Computed values

Cd2Zn4S3Te3 [Cm] by MACE-MPA-0 (machine-learned potential) → E_f -0.56 eV per atom
WMoSi4 [Cmmm] by PBE (remark: without LO-TO splitting) → ω_max(Γ) 430 1/cm
CsCl-type ScMg(110), d_slab = 5.0 Å by LDA → work function Φ 3.64 eV
ZrPtSi2 [Pmn21], Ir substituting for Pt, 1 in 8 by r2SCAN → electronic DOS in a window of about ±0.4 eV centered on the Fermi energy 0.314 states/eV per atom
WTaS₂Se₂ [P3m1, No. 156], antimony on the tantalum site, sublattice concentration 1/4 by PBE → electronic DOS in a window of about ±0.4 eV centered on the Fermi energy 0.236 states/eV per atom
W2CoNi [Pmmm], (110) surface, 4.3 Å film by PBE → electronic DOS in a window of about ±0.2 eV centered on the Fermi energy 1.218 states/eV per atom
Nb2AsP [Pc] by PBEsol → formation energy referenced to the I41md phases of NbP and NbAs 17.64 meV per atom
D03 NbTi₃ by PBE (remark: doubtful: the cell and its end members may not have kept one structure) → mixing enthalpy (reference states: Nb and Ti, both in space group Im-3m) -5.831 meV per atom
GeBiSb₃Te₇ [P3m1, No. 156], neutral vacant tellurium site (site 6 of 7), relative to the pure elements, supercell of 36 atoms by rev-vdW-DF2 (remark: doubtful) → E_form 1.91 eV
LaBC [I4mm], neutral B vacancy, 24-atom cell by r2SCAN → average outward displacement of the defect's nearest neighbors -0.335 Å, maximum host-atom displacement 0.335 Å
Ge₂SiN₄ [I-42d, No. 122], neutral vacant germanium site, relative to the pure elements, supercell of 28 atoms by LDA (remark: doubtful: it includes the strain energy of another functional's geometry) → E_form 9.07 eV
wurtzite GaSb(11-20), d_slab = 8.6 Å by PBEsol+D3 → E_vac − E_VBM 4.72 eV [observed: GaSb (F-43m): ionisation energy 4.8 eV (photoemission threshold)]